Calculated properties

CaPt2Si [P6222], (11-20) surface; DFT (r2SCAN); surface energy γ 1.37 J m-2